Computed values

Compound, Symmetry, Case, Method, Average DOS within approximately ±0.4 eV of the Fermi level [states/eV per atom], Spin polarization near E_F [%], Total spin moment per cell [μB], Maximum site-projected spin moment [μB]
Pt5Ni7, C2/m, "Cu substituting for Ni (site 2 of 3), 1 in 21", r2SCAN, 0.955, -59.39, 21.81, 1.005
V₆PdSb, "Pm3̄, No. 200", "Au dopant on a Pd site, sublattice concentration 1/4", r2SCAN, 1.031, -4.69, 12.7, 0.468